ilmenite-type CuVO3 (space group R-3), (20-25) surface
functional: DFT-r2SCAN
specific surface energy: 0.61 J m-2

ScHf5N5 (space group C2/m), (101) surface
functional: DFT-r2SCAN
specific surface energy: 1.73 J m-2